Calculated properties

- F/AlN(0001) at θ = 0.75 F per surface Al, reacted SiH2Cl2 (split into ClH2Si (on Al and F) and Cl (on Al)), coverage 1.00 per nm²: r2SCAN on r2SCAN+rVV10 geometries (remark: the slab has an unscreened polarization field; other products may be lower) change in the vacuum energy level from the adsorbate-free to the adsorbate-covered surface -0.02 eV
- aminated m-HfO2(001) (3.8 μ-NH2 nm⁻², 3.8 μ-OH nm⁻²), intact adsorbed BF3, coverage 0.95 per nm²: r2SCAN on r2SCAN+rVV10 geometries (remark: the surface is metastable, as it has a lower form) change in the vacuum energy level from the adsorbate-free to the adsorbate-covered surface 0.87 eV
- anatase TiO2(001) hydroxylated to 4.7 terminal OH groups/nm², adsorbed product of the step O-H* + AlCl3 → O-AlCl2* + HCl, coverage 0.78 per nm²: r2SCAN on r2SCAN+rVV10 geometries (remark: the real surface's full reconstruction is left out; the product may have lower forms) change in the vacuum energy level from the adsorbate-free to the adsorbate-covered surface 0.57 eV
- hydroxylated α-Al2O3(0001), with 15.3 bridging OH per nm², adsorbed product of the step O-AlH2(NEtMe2)* + H2O → O-AlH(OH)(NEtMe2)* + H2 (earlier: AlH3(NEtMe2) binds at O-H and loses H as H2), coverage 0.73 per nm²: r2SCAN on r2SCAN+rVV10 geometries (remark: the product may have lower forms) change in the vacuum energy level from the adsorbate-free to the adsorbate-covered surface 0.24 eV
- pristine (0001) facet of β-phase Si3N4, reacted MoF6 (split into F3Mo (on N) and 3 × F (on Si)), coverage 0.67 per nm²: r2SCAN on r2SCAN+rVV10 geometries (remark: the surface is metastable, as it has a lower form; other products may be lower) change in the vacuum energy level from the adsorbate-free to the adsorbate-covered surface -0.26 eV